{"compound": "tetragonal La2Pt4AlGe3", "space_group": "P-4m2", "system": "neutral Pt antisite on the Ge site (Pt_Ge) (4-fold site), 30-site supercell", "method": "r²SCAN", "mean outward NN displacement Δr around the defect [Å]": 0.148, "maximum atomic displacement in the host lattice [Å]": 0.311}
{"compound": "hexagonal Mo2STe3", "space_group": "P-6m2", "system": "neutral Mo antisite on the Te site (Mo_Te) (site 1 of 3), 48-site supercell", "method": "r²SCAN+rVV10", "mean outward NN displacement Δr around the defect [Å]": -0.053, "maximum atomic displacement in the host lattice [Å]": 0.100}
{"compound": "monoclinic Sr2AlBiO6", "space_group": "P21/c", "system": "neutral Bi vacancy (V_Bi), 40-site supercell", "method": "HSE06", "mean outward NN displacement Δr around the defect [Å]": 0.177, "maximum atomic displacement in the host lattice [Å]": 0.355}
{"compound": "orthorhombic RuCo3Si8", "space_group": "Fmmm", "system": "neutral Si antisite on the Co site (Si_Co) (site 2 of 2), 24-site supercell", "method": "r²SCAN", "mean outward NN displacement Δr around the defect [Å]": 0.129, "maximum atomic displacement in the host lattice [Å]": 0.142}
{"compound": "orthorhombic Mn2PtNi5", "space_group": "Pbam", "system": "neutral Pt vacancy (V_Pt), 32-site supercell", "method": "PBEsol", "mean outward NN displacement Δr around the defect [Å]": -0.061, "maximum atomic displacement in the host lattice [Å]": 0.139}
{"compound": "trigonal Sc3In2AlN6", "space_group": "P-3m1", "system": "neutral Al antisite on the Sc site (Al_Sc) (site 1 of 2), 36-site supercell", "method": "r²SCAN", "mean outward NN displacement Δr around the defect [Å]": -0.108, "maximum atomic displacement in the host lattice [Å]": 0.121}
{"compound": "TaNb14Sn", "space_group": "P4/mmm", "system": "neutral Nb vacancy (site 4 of 5), 32-atom cell", "method": "r²SCAN", "mean outward NN displacement Δr around the defect [Å]": -0.136, "maximum atomic displacement in the host lattice [Å]": 0.168}
{"compound": "monoclinic KH3O2", "space_group": "P21/c", "system": "neutral O vacancy (V_O) (6-fold site), 24-site supercell", "method": "HSE06", "mean outward NN displacement Δr around the defect [Å]": -0.825, "maximum atomic displacement in the host lattice [Å]": 1.332}
{"compound": "Sc2PdCu", "space_group": "P4/mmm", "system": "neutral Sc-on-Cu antisite, 32-atom cell", "method": "r²SCAN", "mean outward NN displacement Δr around the defect [Å]": 0.129, "maximum atomic displacement in the host lattice [Å]": 0.151}
{"compound": "Sr2CuO2ClI", "space_group": "I4mm", "system": "neutral Cu-on-Sr antisite (site 2 of 2), 35-atom cell", "method": "r²SCAN", "mean outward NN displacement Δr around the defect [Å]": -0.083, "maximum atomic displacement in the host lattice [Å]": 0.594}
{"compound": "ZrTa2Nb3", "space_group": "P4/mmm", "system": "neutral Zr vacancy, 24-atom cell", "method": "r²SCAN", "mean outward NN displacement Δr around the defect [Å]": -0.013, "maximum atomic displacement in the host lattice [Å]": 0.066}
{"compound": "trigonal Hf3Zr3PdSb2", "space_group": "P31m", "system": "neutral Pd antisite on the Sb site (Pd_Sb), 27-site supercell", "method": "r²SCAN", "mean outward NN displacement Δr around the defect [Å]": -0.046, "maximum atomic displacement in the host lattice [Å]": 0.061}
{"compound": "rhombohedral Fe6CoNi", "space_group": "R-3m", "system": "neutral Fe vacancy (V_Fe) (next to 1 Co, 4 Fe and 3 Ni), 32-site supercell", "method": "r²SCAN", "mean outward NN displacement Δr around the defect [Å]": -0.062, "maximum atomic displacement in the host lattice [Å]": 0.154}
{"compound": "orthorhombic Ti5Pt5Ge2Si3", "space_group": "Imm2", "system": "neutral Ge antisite on the Si site (Ge_Si) (site 2 of 2), 30-site supercell", "method": "r²SCAN", "mean outward NN displacement Δr around the defect [Å]": 0.047, "maximum atomic displacement in the host lattice [Å]": 0.051}
{"compound": "InGaSSe", "space_group": "R3m", "system": "neutral In vacancy (next to 1 Ga and 3 S), 32-atom cell", "method": "r²SCAN+D3(BJ)", "mean outward NN displacement Δr around the defect [Å]": -0.040, "maximum atomic displacement in the host lattice [Å]": 0.649}
{"compound": "Si13C", "space_group": "Imm2", "system": "neutral Si vacancy (site 4 of 7), 28-atom cell", "method": "r²SCAN", "mean outward NN displacement Δr around the defect [Å]": -0.218, "maximum atomic displacement in the host lattice [Å]": 0.740}